Calculated properties

Calculations on CuGaSe2 grown at 650 °C (anion share 1, Cu share 1) with Na at a doping level of 10^18.8 cm⁻³ with VASP (PBEsol with hybrid band edges) yield an acceptor level above the valence band maximum of 0.0408 eV, a log₁₀(compensating charge density/cm⁻³) of 19.93 and a supersaturation (μ − μ_sat) of -0.0595 eV.

Calculations on a complex of NV⁻ and three cap-position Si impurities in diamond at an applied strain of (+1.8, +1.8, 0)% with VASP (PBE) yield a D_ZFS of 2303 MHz, a transverse ZFS E of 0.568 MHz, an isotropic hyperfine coupling of ¹³C at C1 of 74.9 MHz and a carbon-13 dipolar hyperfine constant b at the C1 site of 26.2 MHz.

Calculations on TlCuSb2Se4 [R3m] with HSE yield a theoretical direct band gap of 0.61 eV.

With GGA-PBE, we obtain for the (111) surface of AuBe2 [Fd-3m] a surface energy of 1.47 J m⁻².

With r²SCAN, we obtain for LiIO2Cl2 [Cmcm] a ΔE_f of -0.84 eV/atom.

With HSE, we obtain for NaTaO2 [P6_3/mmc] a theoretical E_gap of 2.35 eV.

With r2SCAN+rVV10, we obtain for Hf2ReAl(110) surface [Fm-3m] a surface energy of 2.24 J m⁻².

With r²SCAN, we obtain for bismuth tungstate (Bi2WO6) [Aea2] a net magnetic moment μ of 0.00 μB per atom.

With r²SCAN, we obtain for Li4Cr2O5 [C2/m] a maximum local magnetic moment of 2.39 μ_B, a saturation magnetisation μ_0M_s of 0.00 T and an energy by which FM order is favored over the best competing order of -44 meV per magnetic atom.

Calculations on LaBiO3 [P4/nmm] with r2SCAN+D4 yield a net magnetic moment μ of 0.00 μB per atom.

With r2SCAN (on a learned potential's structures, which DFT didn't relax again where its forces were small, with any size correction from that potential's own relaxations), we obtain for LuPt2Si2 [C2/m] (ion: H, by: interstitial, directions: 1) a hydrogen interstitial migration energy along the most favorable pathway of 0.48 eV.

With r²SCAN, we obtain for CsIn2F7 [Cmmm] a net magnetic moment μ of 0.00 μB per atom.

Calculations on TbRu2P2 [I4/mmm] with GGA-PBE yield a ΔE_f of -1.04 eV/atom.

Calculations on Na-doped SnSe (10^20.15 cm⁻³) grown at 490 °C with an anion share of 1 with our DFT code (r2SCAN) yield a log10 of the hole concentration in cm⁻³ of 20.20, an acceptor level above the valence band maximum of 0.00104 eV, a log₁₀ of the solute saturation concentration in cm⁻³ of 20.36 and a supersaturation (μ − μ_sat) of -0.0793 eV.

With r²SCAN, we obtain for Mg10Pd9Au2(112) surface [I4mm] a surface energy of 1.19 J m⁻².

Calculations on K3CuO [Pm-3m] with r2SCAN+rVV10 yield a ΔE_f of -0.46 eV/atom.

With r2SCAN+rVV10, we obtain for PbBr3 [P2_1/c] a cell volume per atom of 32.1 Å³/atom.

Calculations on ThRu2B2 [Fddd] with r²SCAN yield a ΔE_f of -0.64 eV/atom.

Calculations on boron nitride (BN) [P3_112] with r2SCAN+D4 yield a theoretical density of 2.29 g/cc and an energy relative to the most stable decomposition products of -1246 meV/atom. Experimentally, BN (zinc blende (c-BN), F-43m) has a density of 3.47 g/cm³.

With r²SCAN, we obtain for Mg2Zr5C4N2 [P-3m1] a cell volume per atom of 13.7 Å³/atom.

With r²SCAN, we obtain for Ru2Al3 [I4/mmm] a ΔE_f of -0.77 eV/atom.

With HSE (33% exact exchange) defect energies in mass-action equations, we obtain for ZnO, doped with 10^17 cm⁻³ Na, grown at 1000 °C with anion share 1 and 10^0 bar of hydrogen, annealed at 900 °C (remark: hydrogen from H2 or its compound with the anion, whichever gives it the lower chemical potential) a Fermi level E_F at T = 300 K of 0.425 eV, a log₁₀ of the solute saturation concentration in cm⁻³ of 17.72 and a supersaturation (μ − μ_sat) of -0.274 eV.

Calculations on BaCaN [P-3m1] with vdW-DF3-opt2 yield a cell volume per atom of 27.9 Å³/atom.

With r2SCAN+rVV10, we obtain for Gd2SnI2 [P-3m1] a ΔE_f of -1.28 eV/atom.